Hg3Zn2Te5 (Cm), gallium at the zinc position, sublattice concentration 1/6 | HSE06 (remark: doubtful) | substitution energy: 1.21 eV
silver aluminum oxide (P6_3/mmc), niobium at the silver position, sublattice concentration 1/8 | r²SCAN | net spin moment of the cell: 2 μB
rhombohedral perovskite LaCuO3, magnesium at the lanthanum position, sublattice concentration 1/8 | PBEsol | substitution energy: 4.87 eV
Ti2PS2 (R-3m), 2D sheet, N = 3 layers | LDA | density of states within about 0.2 eV of the Fermi level: 0.481 states/eV per atom
ZrGe2O6 (P-31m), (10-11) slab, film thickness 12.4 Å | SevenNet-0 (machine-learned potential) | surface energy: 0.96 J/m2
NaCuMnSe2 (Cm), neutral manganese monovacancy, cell size N_atoms = 30 | PBEsol (remark: doubtful: the moment doesn't fit the electron count, so bands are partly filled on this k-mesh) | net spin moment of the cell: 4.431 μB | largest spin moment on one atom: 3.851 μB
Zr2Nb2C3 (C2/m), (001) slab, film thickness 16.0 Å | r²SCAN | mean distance to the nearest neighbour: 2.179 Å | distance between the film's outermost nuclei: 14.33 Å | shortest distance between two atoms: 2.028 Å
L10 VRh, ruthenium at the vanadium position, sublattice concentration 1/16 | r²SCAN (remark: doubtful: the cells may be in different spin or electronic states, so their differences needn't come from the stated change) | density of states within about 0.4 eV of the Fermi level: 0.950 states/eV per atom
Zn4Se3Te (Amm2), neutral antisite zinc on the tellurium sublattice, 32-atom cell, chemical potentials of the pure elements | MS-B86bl (remark: doubtful: it includes the strain energy of another functional's geometry) | defect formation energy: 3.76 eV
Fe2IrRh6 (C2/m), (001) slab, film thickness 12.9 Å | PBEsol | work function: 5.11 eV
MnAl12 (Im-3), Co substituting for Mn, 1 in 4 | r²SCAN+rVV10 | density of states within about 0.4 eV of the Fermi level: 0.281 states/eV per atom
Ta5Mo (C2/m), (100) surface, 4.9 Å film | PBEsol | surface energy: 2.86 J/m2